DFT results

According to HSE06-D3(BJ)//r2SCAN+rVV10, the etch step (*Ge)3GeH + CF2(g) → (*Ge)2GeH-CF2-*Ge (CF2 inserting into the Ge-Ge back bond) on (111)-oriented germanium in which every top surface atom carries one H atom (1.25 nm² cell) (remark: not checked against measurements) has an energy change on adsorption of the intact reactant (negative if bound) of -0.13 eV and a reaction energy from separated reactants to product of -0.85 eV.